Computed values

With r²SCAN+rVV10, we obtain for Na2AgInBr6 (R3) an electric field gradient V$_{zz}$ at Ag of 0.45 ×10²¹ V/m², an EFG asymmetry parameter η at the Ag site of 0.00, an electric field gradient V$_{zz}$ at In of -0.069 ×10²¹ V/m², an EFG asymmetry parameter η at the In site of 0.00, an In quadrupolar coupling constant C$_{Q}$ (absolute value) of 1.28 MHz and a highest zero-field quadrupole resonance frequency of the In nuclei of 0.214 MHz.